DFT results

Calculations on a lone N2 molecule on free-standing graphene with a one-ring nanopore of six missing atoms with RPBE-D3(0) on r2SCAN+rVV10 geometries (remark: r2SCAN+rVV10 missed its lab check on the few such cases measured; one such state, which may not be the lowest) yield a chemisorbed-state energy referenced to the gas phase of -3.25 eV.

With rev-vdW-DF2, we obtain for NiCl2 adsorbed on the Cl-precovered (7.5 nm⁻²), Al/Ni-terminated NiAl(110) surface (in-plane cell area 0.94 nm²) (remark: this method missed its lab check on clean surfaces; an adsorbed state may be short-lived) an adsorption energy ΔE_ads (exothermic negative) of -2.27 eV and a coverage-induced change in adsorption energy from the clean surface (positive if weaker) of 0.83 eV.

Calculations on zinc blende GaN with Zn on 12.5% of the cation sites and W on 4.17% of the cation sites (stress-free, one quasi-random Ga40Zn6W2N48 cell) with r2SCAN+rVV10 yield a mean Bader charge on Ga atoms of 1.65 e, a mean Bader charge on Zn atoms of 1.10 e, a mean Bader charge on W atoms of 2.47 e and a mean Bader charge on N atoms of -1.62 e.

With ωB97X-D3(BJ), we obtain for the gas-phase reaction Sc(N(CH3)2)3 + BH3 → ScH(N(CH3)2)2 + BH2N(CH3)2 a length of the newly formed Sc–H bond in the first product of 1.87 Å, a BO_Mayer(Sc–H) of the new bond in product 1 of 0.95, a Hirshfeld charge of Sc in the first product of 0.64 e, a new B–N bond length in the second product of 1.39 Å, a Mayer bond order of the second product's new boron–nitrogen bond of 1.45 and a charge on the boron centre in the second product by Hirshfeld partitioning of 0.10 e.

Calculations on Nb on the Si site in cubic RuSi (space group Pm-3m) with PBEsol on r2SCAN geometries (remark: not checked against measurements; may not be converged with the cell's size) yield a solution energy of Nb relative to bulk Nb and bulk Si of 1.30 eV.

Calculations on the Si–F complex (Si_Hf–F_O) in tetragonal HfSiO4 (space group I41/amd) (charge -1, atom: O with 2 Si at 1.63 to 1.90 Å and 1 Hf at 2.23 Å, 1.9 Å from the defect) with r2SCAN yield a ground-state partial charge on oxygen from Bader analysis of -1.59 e and a defect-induced change in the Bader charge on oxygen of -0.11 e.

Calculations on the F–Ga complex (F_i–Ga_In) in c-In2O3 (charge 0, spin 1/2, on the In site with 6 O at a mean 2.18 Å, about C1 symmetry, nucleus: In with 6 O at 2.13 to 2.24 Å, 3.47 Å from the atom with the most spin) with r2SCAN on HSE06 geometries (remark: the isotropic part lacks core polarization) yield an isotropic part of the ¹¹⁵In hyperfine interaction of -22.0 MHz and an axial hyperfine parameter b for indium-115 (with A∥ = a + 2b) of -0.72 MHz.

Calculations on an O atom (bonded to 3 Ga at 1.84 to 1.94 Å) in amorphous Ga-Zn oxide (Ga:Zn = 5:1) (defect-free, quenched sample 6) with LAK on r2SCAN geometries (remark: such values missed their lab check; a learned potential made the glass) yield a ¹⁷O quadrupolar coupling constant C_Q of 5.57 MHz.